First-principles data

| compound | symmetry | lab value | theory | remark | heat of formation [eV atom⁻¹] |
|---|---|---|---|---|---|
| AlNbO₄ | Pmn2₁, no. 31 | - | MACE-MPA-0 (machine-learned potential) | - | -2.77 |
| HgCd₂S₂Se | P3m1, no. 156 | - | PET-OMat-S (machine-learned potential) | - | -0.48 |
| PI₃ | R3̄, no. 148 | PI3 (hexagonal, P63): formation enthalpy -10.9 kcal/mol (298 K) | PET-OMat-S+D3(BJ) (machine-learned potential) | - | -0.39 |
| InB₃N₄ | Imm2, no. 44 | - | DFT (LDA) | doubtful: it includes the strain energy of another functional's geometry | -0.34 |
| Cu₂InScO₄ | P3̄m1, no. 164 | - | DFT (PBEsol) | - | -1.77 |
| LuSi₂TaO₈ | I4̄m2, no. 119 | - | r2SCAN+D3(BJ)-ATM | - | -3.26 |
| CaZn3O4 | Cm | - | DFT (PBE) | - | -1.75 |
| BiAlO₃ | R3̄, no. 148 | - | MACE-MPA-0+D3(BJ) (machine-learned potential) | doubtful: it relaxed to a cell whose proportions differ from the given one's by over 8% | -2.27 |
| rock-salt NaBr | - | formation enthalpy -360.19 kJ/mol (298 K) | DFT (r2SCAN) | - | -1.91 |
| KLaZr2O6 | Pmm2 | - | DFT (PBE) | - | -3.37 |
| BaCaGe2O6 | P4/mmm | - | DFT (PBE) | doubtful: it includes the strain energy of another functional's geometry | -2.20 |
| Ti4Al2CN | P-3m1 | - | SCAN | doubtful: it includes the strain energy of another functional's geometry | -1.07 |
| Nb₃IrSi₄ | Pm, no. 6 | - | PET-OMat-S (machine-learned potential) | - | -0.45 |
| CaSnS2 | R-3m | - | SevenNet-0 (machine-learned potential) | - | -1.21 |
| CoPd | Pm3̄m, no. 221 | - | DFT (r2SCAN) | doubtful: it includes the strain energy of another functional's geometry | 0.05 |
| Co₂NiSi₆ | P3̄m1, no. 164 | - | DFT (LDA) | - | -0.59 |
| Sn₃PtTe₈ | C2/m, no. 12 | - | PBE+D3(BJ) | - | -0.21 |
| ordered WTiSe₃.₅Te₀.₅ | P3m1, no. 156 | - | DFT (PBE) | doubtful: it includes the strain energy of another functional's geometry | -0.70 |
| PdPt₂ | Immm, no. 71 | - | PET-OMat-S (machine-learned potential) | - | -0.03 |
| Ga2NAs | R3m | - | DFT (PBEsol) | - | -0.11 |
| NiCuIn4 | I422 | - | WC | - | -0.03 |
| ordered Cd₃Sb₁.₅As₀.₅ | R3̄m, no. 166 | - | MACE-MPA-0 (machine-learned potential) | - | 0.09 |
| Hf₃Pt | P6₃/mmc, no. 194 | - | DFT (r2SCAN) | - | -0.42 |
| CoAs₂ | Pnnm, no. 58 | formation enthalpy -22 kcal/mol, or -0.318 eV/atom (marcasite, 298 K) | DFT (PBEsol) | - | -0.36 |